short-circuited TiB2(0001)/Hf0.5Zr0.5O2(001)/TiB2(0001) capacitor with a polar Pca2_1 film and B-terminated electrodes, 8 cation planes thick, ordered alloy, AlB2-type TiB2 strained to fit the film, abrupt single-domain model, polarization counted from cubic fluorite, at the interface that the polarization points toward | r2SCAN+rVV10 (remark: not checked against measurements; the film reconstructed here) | areal density of contacts from the film's Hf to the electrode's Ti: 2.5 per nm² | shortest length of contacts from the film's Hf to the electrode's Ti: 3.77 Å | mean length of contacts from the film's Hf to the electrode's Ti: 3.79 Å